First-principles data

* orthorhombic La₃Ru (Pnma, #62): r2SCAN frequency-pressure slope of the highest phonon mode 0.3 cm-1/GPa, Gruneisen parameter of the highest phonon mode 0.10, lowest mode Grüneisen constant from 50 cm-1 upwards -0.4, bulk modulus 37 GPa
* orthorhombic Rb₂AgNbSe₄ (Fddd, #70): r2SCAN+rVV10 frequency-pressure slope of the highest phonon mode 3.7 cm-1/GPa, Gruneisen parameter of the highest phonon mode 0.21, lowest mode Grüneisen constant from 50 cm-1 upwards 0.15, bulk modulus 18 GPa
* orthorhombic NaZnMoO₄(OH) (Pnma, #62): r2SCAN frequency-pressure slope of the highest phonon mode -9.8 cm-1/GPa, Gruneisen parameter of the highest phonon mode -0.17, lowest mode Grüneisen constant from 50 cm-1 upwards -1.1, bulk modulus 62 GPa
* orthorhombic SrPtIn₂ (Cmcm, #63): r2SCAN frequency-pressure slope of the highest phonon mode 4.7 cm-1/GPa, Gruneisen parameter of the highest phonon mode 1.70, lowest mode Grüneisen constant from 50 cm-1 upwards 0.8, bulk modulus 57 GPa
* hexagonal SmMgIn (P6̄2m, #189): r2SCAN frequency-pressure slope of the highest phonon mode 7.5 cm-1/GPa, Gruneisen parameter of the highest phonon mode 1.60, lowest mode Grüneisen constant from 50 cm-1 upwards 0.9, bulk modulus 56 GPa
* tetragonal Ba₃Sn₂O₇ (I4/mmm, #139): r2SCAN frequency-pressure slope of the highest phonon mode 7.4 cm-1/GPa, Gruneisen parameter of the highest phonon mode 1.41, lowest mode Grüneisen constant from 50 cm-1 upwards 0.37, bulk modulus 125 GPa
* cubic Na₃Co(CO₃)₂Cl (Fd3̄, #203): r2SCAN+U frequency-pressure slope of the highest phonon mode 7.1 cm-1/GPa, Gruneisen parameter of the highest phonon mode 0.25, lowest mode Grüneisen constant from 50 cm-1 upwards -1.3, bulk modulus 55 GPa
* lithium niobite (LiNbO₂): r2SCAN frequency-pressure slope of the highest phonon mode 3.5 cm-1/GPa, Gruneisen parameter of the highest phonon mode 0.78, lowest mode Grüneisen constant from 50 cm-1 upwards 0.66, bulk modulus 158 GPa